DFT (r2SCAN) run on Zn2AlIn2MnS8 (C2/m) finished: magnetic moment per atom = 0.29 μB/atom
DFT (r2SCAN) run on Cr3As (Pm-3n, #223), neutral H_i, 32-atom cell, from the pure elements finished: formation energy E_f = 0.93 eV
hybrid DFT (HSE06) run on ScHf3Pt2, (110) film, about 8 Å thick (on the ordered crystal's own axes) finished: calculated VBM–CBM gap = 0.00 eV
DFT (r2SCAN) run on SrHg2InBi (C2/m, #12) finished: cell volume per atom = 29.5 A^3/atom